Simulation summary

When the (11-20) surface of Eu2H3Br (P-3m1) (7.9 Å film) is calculated with DFT-r2SCAN, the ionization energy is 1.94 eV.
We ran PBEsol+D3(BJ) on a neutral vacant fluorine site in KBPO4F (Cc) (48-atom cell, from the pure elements) (remark: doubtful: it includes the strain energy of another functional's geometry) and found that its formation energy E_f is 6.56 eV.
We ran DFT-PBEsol on YTi6Sn4 (R-3m) and found that its density of states within about 0.4 eV of the Fermi energy is 1.202 states/eV per atom, its isotropic shear modulus μ (Hill approximation) is 29.63 GPa, its Young's modulus E in the Hill approximation is 81.54 GPa, its elastic stiffness coefficient c11 is 172.6 GPa, its elastic stiffness coefficient c12 is 85.93 GPa and its elastic stiffness coefficient c13 is 57.29 GPa.
We ran r2SCAN+D3(BJ)+SOC on HfIrGe (100) (Pnma) (9.7 Å film) and found that its work function φ is 3.18 eV.
When LaYZn4Ga4 (Cmmm) is calculated with PET-OMat-S (machine-learned potential), the isotropic shear modulus μ (Hill approximation) is 34.32 GPa, the Young's modulus E in the Hill approximation is 88.77 GPa, the highest zone-center phonon frequency of the computed cell is 244.9 1/cm, the mixing energy relative to YZn2Ga2 and LaZn2Ga2 in the I4/mmm structure is 3.194 meV per atom, the Voigt-Reuss-Hill Poisson ratio ν_VRH is 0.293 and the isotropic aggregate V_P is 4.220 km s⁻¹.
We ran r2SCAN-L on SrAl5Ga (P4mm) (remark: doubtful: it includes the strain energy of another functional's geometry) and found that its ΔH_f is -0.16 eV atom⁻¹.
We ran DFT-r2SCAN on a gallium atom occupying a niobium lattice site in Cu3Nb2O8 (P-1) (1 in 4) (remark: not the ground state) and found that its largest local spin magnetic moment μ_spin is 0.662 Bohr magnetons.
We ran MS-B86bl on Sb substituting for Pb in Na2Pb2S3 (P-1) (1 in 10) (remark: doubtful: it includes the strain energy of another functional's geometry) and found that its energy of substitution is 1.48 eV.
We ran DFT (LDA) on a neutral Sn-on-Ta antisite (6-fold site) in Ta4B3Sn (P63/mmc) (48-atom cell, from the pure elements) (remark: doubtful: it includes the strain energy of another functional's geometry) and found that its formation energy E_f is 5.97 eV.
When Mg3RhZn8 (R3m) is calculated with SCAN+rVV10 (remark: doubtful), the density of states within about 0.4 eV of the Fermi energy is 0.214 states/eV per atom.
When Fr2ScAgCl6 (110) (Fm-3m) (11.0 Å film) is calculated with DFT-HSE06, the ionization energy is 7.64 eV.
When the (001) surface of MnFe2 (Fmmm) (17.9 Å film) is calculated with DFT (LDA), the net magnetic moment μ is 1.65 μB/atom.